Computed values

| crystal | case | functional | remark | A_iso(⁵⁹Co) [MHz] | anisotropic ⁵⁹Co hyperfine parameter b (A∥ = a + 2b) [MHz] |
|---|---|---|---|---|---|
| rutile titanium dioxide | point defect Co_Ti, charge -1, spin 2, about D2h symmetry, nucleus: Co with 6 O at 1.97 to 2.01 Å, part of the defect and with the most spin | HSE06 | transition-metal guests' couplings missed their lab check; the ground state is unsure; the orbital term is left out, and may be large | -167 | 47.9 |
| c-silicon | (In_Si + Co_i) complex, charge 0, spin 1, about C3v symmetry, nucleus: Co with 9 Si at 2.46 to 2.80 Å and 1 In at 2.57 Å, part of the defect and with the most spin | HSE06 | transition-metal guests' couplings missed their lab check; the orbital term is left out, and may be large | -128 | 9.14 |